First-principles data

We ran DFT-PBEsol on 21R-SiC (-1.6% (0001) biaxial strain) and found that its reciprocal of the direction-averaged inverse hole effective mass is 0.733 m₀, its strain energy per atom is 10.29 meV/atom and its average in-plane stress (tensile positive) is -10.18 GPa. When unstrained SiC (6H, P63mc) is measured, the hole mass is 1 m_e.